When an O atom (neighbours Zn at 1.91 Å (which has 4 O), Zn at 1.95 Å (4 O), Zn at 2.08 Å (5 O), In at 2.15 Å (5 O); 4.81 Å from the defect) at interstitial H (charge 0; as H on metal; nearest metals Zn at 1.7 Å, Zn at 1.7 Å, Zn at 2.6 Å, Zn at 3.3 Å and Ga at 3.4 Å) in amorphous In-Ga-Zn oxide (In:Ga:Zn = 1:3:6) is calculated with r²SCAN (remark: a learned potential made the glass; the structure isn't a minimum in HSE06; this form is never the stable one in HSE06), the s-orbital spin population in the atom's PAW sphere is 0.002 electrons and the atomic p spin population (PAW sphere) is 0.088 electrons.

We ran a mean-field microkinetic model on RPBE//rev-vdW-DF2 (worse than guessing on published processes) on NiSi$_2$ growth on the Si-terminated (111) surface of NiSi$_2$ by thermal ALD (Ni(C5H5)2 first, SiH$_2$Cl$_2$ second) (doses: 10 Pa for 2 s then 100 Pa for 10 s, with 5 s purges) (remark: this model missed its lab check; growth from the precursor alone may be false; the model has no sink for the precursor's carbon, so any that stays limits growth; some by-products' volatility is assumed; saturation is unsure, as dense layers rebuild the surface; no growth of NiSi2; that may be false, as this functional puts deposition too far uphill) and found that its net Ni GPC at 100 °C is 0.00 atoms/nm², its net Si GPC at 100 °C is 0.00 atoms/nm², its net Ni GPC at 200 °C is 0.00 atoms/nm², its net Si GPC at 200 °C is 0.00 atoms/nm², its net Ni GPC at 300 °C is 0.00 atoms/nm² and its net Si GPC at 300 °C is 0.00 atoms/nm².